We ran r2SCAN on CuSe<sub>3</sub>O<sub>9</sub> (Cc) and found that its total magnetic moment per atom is 0.08 μ_B/atom. When FeAgSn<sub>4</sub> (I4/mcm) is calculated with r2SCAN, the shear modulus μ is 25.1 GPa, the elastic modulus is 66.4 GPa, the Poisson ratio (ν) is 0.33, the mass per unit volume is 8.15 g cm⁻³, the bulk modulus B is 63.2 GPa and the universal elastic anisotropy index is 1.5. When AgAu<sub>6</sub>Zn<sub>2</sub> (P-62m) is calculated with r2SCAN, the ΔH<sub>f</sub> is -0.10 eV atom⁻¹. We ran HSE06 on GdBi<sub>2</sub>AuO<sub>6</sub> (P2/m) and found that its computed smallest direct gap is 2.50 eV and its bandgap calculated with spin–orbit coupling (SOC) is 2.16 eV.